We ran r2SCAN on r2SCAN+rVV10 geometries on a C atom (bonded to 3 H and O; C-O 1.39 Å) of intact adsorbed Ti(OMe)4 on hydroxylated m-HfO2(-111) slab with 2.3 singly coordinated and 2.3 bridge-bonded OH groups per nm² of surface (coverage 0.76 per nm²) (remark: a bond of the surface opens) and found that its ground-state Bader charge of C is 0.54 e, its q_Bader(C) with the core hole (hole charge included) is -0.54 e and its ΔN_Bader of the adsorbate (core-hole state minus ground state, overestimates charge transfer) is 0.21.
We ran rev-vdW-DF2//r2SCAN+rVV10 on CoCp(CO)2 adsorbed on fluorinated anatase TiO2(101), with 5.2 terminal F and 5.2 bridging F per nm² (coverage 0.86 per nm², intact) (remark: not checked against measurements; the gap nearly closes, so it's sensitive to the cell and method) and found that its adsorbate binding energy E_b (more negative = stronger binding) is -0.60 eV.
When the Fe-Zn pair (FeGa–ZnGa) in wurtzite gallium(III) nitride (net spin 4 μB at charge 0 and 5 μB at charge -1, in a metastable form at charge 0) is calculated with DD-r2SCAN (remark: such values missed their lab check), the Franck–Condon shift d_FC in charge state 0, from the geometry of charge state -1 is 0.35 eV, the dimensionless Huang–Rhys coupling constant S for the defect relaxing in charge state 0 from its charge -1 geometry is 7.2, the ħω_eff, charge state q = 0, along the 0/-1 configuration coordinate is 36 meV, the Franck–Condon shift d_FC in charge state -1, from the geometry of charge state 0 is 0.45 eV, the dimensionless Huang–Rhys coupling constant S for the defect relaxing in charge state -1 from its charge 0 geometry is 8.6 and the ħω_eff, charge state q = -1, along the 0/-1 configuration coordinate is 43 meV.
We ran r2SCAN on Na_i at the ⟨c⟩ screw threading dislocation core in zinc(II) oxide (ZnO) in P63mc, hexagonal (Burgers vector [0001], line along [0001], lowest core structure found, one defect per 10.4 Å of line) (remark: this method missed its lab check in Si; the core shifts or is rebuilt, so it depends on the defects' spacing) and found that its defect–dislocation interaction energy, attraction counted as positive, Fermi energy 0.1 eV above the valence band edge is 2.01 eV and its defect–dislocation interaction energy, attraction counted as positive, Fermi energy 1.17 eV above the valence band edge is 2.01 eV.
When Ti-doped Σ9 (221)[1-10] symmetric tilt grain boundary of fcc Ir (substituting for Ir 3.7 Å from the boundary plane, one solute atom per 0.89 nm²) is calculated with r2SCAN (remark: this method missed its lab check), the E_seg relative to a substitutional site in bulk Ir (negative if bound) is -0.23 eV.
When In substituting for Ni (InNi) in trinickel silicide (Ni3Si) in Pm-3m, cubic (rich limits set by the pure elements or spontaneous vacancies, ignoring other compounds) is calculated with RPBE on r2SCAN geometries (remark: not checked against measurements), the solution energy of In under Ni-rich conditions, relative to bulk In is 1.91 eV and the solution energy of In under Si-rich conditions, relative to bulk In is 1.34 eV.
When the gas-phase dissociation Nb(O)Et3⁻ → Nb(O)Et2 + C2H5⁻ is calculated with ωB97M-V//ωB97X-D3(BJ) (remark: not checked against measurements), the dissociation energy at 0 K is 3.62 eV.
We ran HSE06-D3(BJ)//r2SCAN+rVV10 on the reaction O-Si(SiCl3)Cl2* + Me2NNH2 → O-Si(SiCl3)Cl(NHNMe2)* + HCl (co-reactant's ligand exchange; following O-H* + Si2Cl6 → O-Si(SiCl3)Cl2* + HCl; the grafted Si is bonded to one O of the surface; SiCl3 = trichlorosilyl) on α-cristobalite SiO2(101) slab with 4.9 single Si–OH groups per square nanometer of surface (1.63 nm² cell) (remark: not checked against measurements) and found that its reactant E_ad (negative for exothermic adsorption) is -0.93 eV, its reaction energy after byproduct desorption, relative to the separated reactants is -0.01 eV, its energy of the separated products relative to the separated reactants for the best site identified is -0.13 eV, its reaction energy from isolated reactants to adsorbed products (before desorption) is -0.45 eV and its desorption energy of the gas-phase product is 0.44 eV.